{"formula": "half-monolayer (2×1) phase of O in triply coordinated sites on Mo(110)", "case": "surface Mo atom (bonded to O and 10 Mo, and to 2 C of the adsorbate; 1.1 Å below the adsorbate-free surface's top heavy atom; one of 2 alike) beside intact adsorbed 3-hexyne, θ = 0.89 nm⁻²", "xc": "r²SCAN on r²SCAN+rVV10 geometries", "remark": "a bond of the surface opens", "Bader effective charge of molybdenum in the ground state [e]": 0.58, "Bader charge on Mo in the core-hole state, including the charge of the hole [e]": 0.11, "spread of the Mo 3d5/2 initial-state shifts across like atoms (highest minus lowest) [eV]": 0.09}